Ag3Au8In2 in Cmmm
functional: r2SCAN
interband contribution to ε_2 at 0.5 eV: 100
interband contribution to ε_2 at 0.75 eV: 51
interband contribution to ε_2 at 1 eV: 44
interband contribution to ε_2 at 1.25 eV: 29
interband contribution to ε_2 at 1.5 eV: 17
interband contribution to ε_2 at 2 eV: 10

MnNi6Sn in P-6m2
functional: r2SCAN
interband contribution to ε_2 at 3 eV: 12
interband contribution to ε_2 at 5 eV: 8.7